Formula  Case  Method  Remark  Mean out-of-plane polar cation–anion displacement δ_z in the bulk crystal [Å]
zero-bias junction of w-Al₀.₆₇Sc₀.₃₃N(0001) with Ti-terminated TiN(111) on both sides  8 cation planes thick, ordered alloy with zigzag chains of the rarer cation, rock-salt TiN strained to fit the film, single domain, with 1/3 F added for each outermost cation at its top interface, polarized toward the top interface  r2SCAN+rVV10  not checked against measurements  0.50